Computed values

| Compound | Symmetry | Method | Remark | Magnetic moment [μB per atom] |
|---|---|---|---|---|
| K₂TeCl₆ | #14 | HSEsol | - | 0.00 |
| LaB₃O₆ | #5 | r2SCAN meta-GGA | - | 0.00 |
| Ni3Cr2S6 | P-31m | r2SCAN+rVV10 | - | 0.00 |
| layered LiCrO₂ | - | DFT (PBE) | - | 0.00 |
| cesium cobalt chromium oxide (Cs₂CoCrO₄) | #82 | r2SCAN+rVV10 | - | 0.12 |
| BeCN₂ | #36 | r2SCAN+rVV10 | - | 0.00 |
| potassium thallium oxide (KTlO₂) | #166 | r2SCAN+rVV10 | - | 0.00 |
| Cs₂Ba₃Cu₂Sb₂S₁₀ | #12 | r2SCAN+rVV10 | - | 0.00 |
| τ-Nb₂Ni₂₁B₆ | - | r2SCAN meta-GGA | - | 0.00 |
| platinum bismuth sulfide (Pt₃Bi₂S₂) | #199 | DFT (PBE) | - | 0.00 |
| cesium rhodium fluoride (Cs₂RhF₇) | #69 | r2SCAN meta-GGA | - | 0.01 |
| CoFeO2(OH)2 | P-1 | r2SCAN meta-GGA | - | 0.00 |
| intermetallic Na₇Li | #200 | r2SCAN meta-GGA | - | 0.00 |
| SrSb | Pmmn | r2SCAN meta-GGA | - | 0.00 |
| TcRhGeAs | #31 | r2SCAN meta-GGA | the magnetic order is undecided | 0.09 |
| CsC₆(N₃) | #63 | r2SCAN+rVV10 | - | 0.00 |
| AlB2-type GdB₂ | - | r2SCAN meta-GGA | - | 2.47 |
| Ge₂SeS | #11 | r2SCAN+rVV10 | - | 0.00 |
| Li4Fe3O8 | C2 | r2SCAN+U | - | 0.00 |
| yttrium sulfide (Y₅S₇) | #12 | r2SCAN meta-GGA | - | 0.00 |
| Pd2Ga | Pnma | DFT (PBE) | - | 0.00 |
| neodymium manganese rhodium boride (NdMnRh₃B) | #191 | r2SCAN meta-GGA | 4f moments left out | 0.00 |
| RbSiF5 | P4/mmm | r2SCAN+rVV10 | - | 0.00 |
| lithium scandium chloride (LiScCl₃) | #2 | r2SCAN meta-GGA | the magnetic order is undecided | 0.00 |
| intermetallic OsAl₂ | #139 | DFT (PBE) | - | 0.00 |
| K2BaFeS4 | C2 | r2SCAN meta-GGA | - | 0.00 |
| Li2Sr2Ni2N3 | I4/mmm | r2SCAN meta-GGA | - | 0.00 |
| BeCO3 | P3121 | r2SCAN+rVV10 | - | 0.00 |
| AlSn₂PO₆ | #163 | r2SCAN meta-GGA | - | 0.00 |
| ZnZr₂N₂Cl₄ | #166 | r2SCAN+rVV10 | - | 0.00 |
| Cs₂Ti(TeO₃)₃ | #176 | r2SCAN meta-GGA | - | 0.00 |
| SrTiF6 | R3 | PBE0 | - | 0.00 |